First-principles data

- α-cristobalite SiO2(101) with 4.9 single silanols per nm², band of the rock of SiH2 bonded to two O (mixed with the bend of OH bonded to Si; one mode per cell) at the reacting site after the step O-SiH3* + H2O → O-SiH2(OH)* + H2 (earlier: SiH3(NiPr2) binds at O-H and loses NiPr2 as HNiPr2), 1.6 nm² cell: r²SCAN+rVV10 (remark: not checked against measurements; the product may have lower forms) IR intensity per cell with the field normal to the surface 0.0 km/mol
- a-SiCN:H with 21 at.% H (modeled as Si₄₆N₃₂C₂₆H₂₈), one N2 molecule, at one cell's bottleneck, in a ring of 11 Si, 5 C and 6 N atoms, centred 1.77 Å from the nearest atom of the undisturbed glass, closest contact N to H 2.08 Å: r²SCAN+rVV10 (remark: not checked against measurements; the glass is a bond-switching model; for the intact gas, which may also react with the glass; the top is approximate, as no saddle converged) permeation barrier (highest point on the lowest-barrier path through the glass, relative to the free gas) 0.64 eV, permeation-barrier zero-point correction ΔE_ZPE 0.04 eV